DFT results

Mg2Ti3O8 [P63mc], neutral O vacancy (next to 1 Mg and 3 Ti), 26-atom cell, from the pure elements by DFT (PBEsol) → E_form 6.26 eV
InGa3Se2S2 [P3m1], neutral In on the Ga site (next to 1 In and 3 S), supercell size: 32 atoms, reference: pure elements by PBE+D3(BJ) → E_form 0.15 eV
PbCdSSe [R3m], neutral S interstitial, 28-atom cell, from the pure elements by SCAN (remark: doubtful: it includes the strain energy of another functional's geometry) → E_form 1.15 eV
GeSi9 [Cm], neutral Si vacancy (site 9 of 9), 30-atom cell, Si-rich by DFT (LDA) (remark: doubtful: it includes the strain energy of another functional's geometry) → E_form 3.35 eV
GeSb2Se4 [R3m], neutral Ge-on-Se antisite (next to 3 Ge), 28-atom cell, from the pure elements by SevenNet-l3i5 (machine-learned potential) (remark: doubtful: it includes the strain energy of another functional's geometry) → E_form 1.18 eV
LiMg3Ag4 [Im-3m], neutral Ag-site vacancy, supercell size: 32 atoms, reference: pure elements by DFT (PBE) (remark: doubtful) → E_form 0.73 eV
YPtGa3 [I-4m2], neutral Pt on the Ga site (5-fold site), supercell size: 25 atoms, reference: pure elements by PET-MAD-S 1.6 (machine-learned potential) → E_form -0.66 eV
Fe4Co [I4/m], neutral O interstitial, 25-atom supercell, Co-rich conditions by DFT (PBE) → E_form 0.14 eV
SnSiGe2 [P1], neutral Si-site vacancy (site 2 of 3), supercell size: 24 atoms, reference: pure elements by DFT (r2SCAN) (remark: doubtful: it includes the strain energy of another functional's geometry) → E_form 1.64 eV
InAl2As3 [P3m1], neutral In-site vacancy, supercell size: 24 atoms, reference: pure elements by PBE+D3(BJ) (remark: doubtful: it includes the strain energy of another functional's geometry) → E_form 2.27 eV
C49 TiSi2 [Cmcm], neutral Ti-site vacancy, 30-atom supercell, Si-rich conditions by PET-OMAD-S (machine-learned potential) → E_form 0.94 eV
Li2TaNbO6 [R3], neutral Nb on the Ta site, supercell size: 40 atoms, reference: pure elements by MACE-MPA-0 (machine-learned potential) → E_form 1.07 eV